First-principles data

Calculations on a (11-20) film of Ca2SF2 (about 10 Å thick (on the ordered crystal's own axes), with Pb for the outermost Ca) with HSE06 yield a calculated band gap of 3.14 eV. With HSE06, we obtain for the (110) surface of NaCuC2 (P4/mmm) (7.9 Å film) a calculated band gap of 2.59 eV. Calculations on the (100) face of AuIrTi (C2/m) (13.1 Å slab) with PBEsol yield a calculated band gap of 0.00 eV. Calculations on V3Cr5C4O4 (Cm) with r2SCAN (remark: doubtful) yield a calculated band gap of 0.00 eV. Calculations on the (11-20) face of Sc2AsSe (R-3m) (7.6 Å slab) with HISS yield a calculated band gap of 0.00 eV. With HSE06, we obtain for the (10-10) face of Ga3RhSc3Si2 (P-62m) (11.3 Å slab) a calculated band gap of 0.00 eV. Calculations on LuNaSe2 (R-3m) with HSE06 yield a calculated band gap of 2.79 eV. Calculations on Pt3Ca4 (R-3m) with r2SCAN yield a calculated band gap of 0.00 eV. With HSE06, we obtain for a (101) surface slab of Pd2Pt4Mg2B (around 9 Å thick, {111} surface in the parent cubic setting, substitutional Hg on the outermost Mg sites) a calculated band gap of 0.00 eV. Calculations on PtSc6Se5 (C2/m) with HSE06 yield a calculated band gap of 0.00 eV. With SG4, we obtain for ZnAuAgPd2 (Cmcm) a calculated band gap of 0.00 eV. With r2SCAN, we obtain for the (100) face of Mo10Ta (C2/m) (16.8 Å slab) a calculated band gap of 0.00 eV.